Task: estimate the r²SCAN+SOC result for the (100) surface plane of Nb₂WSi₂ (space group P4/mbm) (9.8 Å film).
Answer: surface energy 2.52 J/m2

Task: estimate the TM result for the (110) surface plane of CoNi₄ (space group I4/m) (7.8 Å film) (remark: doubtful: it includes the strain energy of another functional's geometry).
Answer: surface energy 3.18 J/m2

Q: What does mBEEF give for the (100) surface of Ba2CdB2O6 (space group C2/m) (12.7 Å film) (remark: doubtful: it includes the strain energy of another functional's geometry)?
A: The surface energy is 0.69 J/m2.

Task: estimate the SevenNet-0 (machine-learned potential) result for the (010) surface plane of Cs₂PdS₂ (space group Immm) (14.7 Å film).
Answer: surface energy 0.30 J/m2

Q: What does SCAN+rVV10 give for the (001) surface of wolframite-type GaTaO4 (space group P2/c) (12.4 Å film) (remark: doubtful: it includes the strain energy of another functional's geometry)?
A: The surface energy is 1.79 J/m2.

Task: estimate the HSE result for the (101̄0) surface plane of Ti₂TaZn₆ (space group P6/mmm) (6.3 Å film) (remark: doubtful: it includes the strain energy of another functional's geometry).
Answer: surface energy 1.68 J/m2

Q: What does PBEsol+SOC give for the (100) surface plane of Zr₂Co₂Au (space group P4/mbm) (3.4 Å film) (remark: doubtful: it includes the strain energy of another functional's geometry)?
A: The surface energy is 2.12 J/m2.

Q: What does GGA-PBEsol give for the (112̄0) surface plane of CaNiO₃ (space group R3̄c) (8.0 Å film)?
A: The surface energy is 1.01 J/m2.

Q: What does r²SCAN give for the (010) surface plane of Pt₇Cu₄ (space group P1̄) (4.6 Å film)?
A: The surface energy is 2.03 J/m2.

Q: What does r²SCAN give for the (001) surface plane of MgTi₄O₈ (space group F4̄3m) (8.4 Å film)?
A: The surface energy is 0.78 J/m2.

Q: What does HSE give for the (110) surface plane of Cd₂ZnSSe₂ (space group Cmc2₁) (6.2 Å film)?
A: The surface energy is 0.58 J/m2.

Q: What does r²SCAN give for the (10-10) surface of Zr6PdTe2 (space group P-62m) (20.0 Å film)?
A: The surface energy is 1.35 J/m2.

Q: What does HSE give for the (110) surface plane of Ca₂LaZn₃ (space group P4/mmm) (10.2 Å film) (remark: doubtful: it includes the strain energy of another functional's geometry)?
A: The surface energy is 0.70 J/m2.

Q: What does r²SCAN give for the (001) surface plane of rutile HfO₂ (9.6 Å film)?
A: The surface energy is 2.02 J/m2.

Q: What does r²SCAN give for the (110) surface plane of Co₄Pt₅Ni (space group P4/mmm) (7.5 Å film)?
A: The surface energy is 2.18 J/m2.

Q: What does r²SCAN give for the (100) surface plane of CaAgAsO₄ (space group I4̄) (5.6 Å film) (remark: doubtful: it includes the strain energy of another functional's geometry)?
A: The surface energy is 0.40 J/m2.

Q: What does r²SCAN+SOC give for the (001) surface plane of Ir₅Rh₄ (space group I4/mmm) (5.7 Å film) (remark: doubtful: it includes the strain energy of another functional's geometry)?
A: The surface energy is 2.92 J/m2.

Q: What does r²SCAN give for the (100) surface of RaMnSbF (space group P4/nmm) (6.7 Å film) (remark: not the ground state; doubtful: it includes the strain energy of another functional's geometry)?
A: The surface energy is 0.73 J/m2.

Task: estimate the r²SCAN result for the (112̄0) surface plane of MgScIr₂Ga₂ (space group P3̄m1) (4.3 Å film).
Answer: surface energy 1.62 J/m2

Q: What does MACE-MPA-0 (machine-learned potential) give for the (001) surface of FeAl5 (space group Pmma) (20.8 Å film)?
A: The surface energy is 1.11 J/m2.

Q: What does optB86b-vdW give for the (110) surface plane of MgScZrIr (space group F4̄3m) (18.8 Å film) (remark: doubtful: it includes the strain energy of another functional's geometry)?
A: The surface energy is 1.10 J/m2.

Q: What does GGA-PBEsol give for the (110) surface plane of Y₂PtAl (space group P4/mmm) (10.0 Å film)?
A: The surface energy is 1.26 J/m2.

Q: What does PET-OMat-S (machine-learned potential) give for the (11-20) surface of BaZrPd2Sb2 (space group P-3m1) (9.1 Å film)?
A: The surface energy is 0.76 J/m2.

Task: estimate the HSE result for the (101̄1) surface plane of Pt₃Cu₂ (space group R3̄m) (9.4 Å film) (remark: doubtful: it includes the strain energy of another functional's geometry).
Answer: surface energy 2.06 J/m2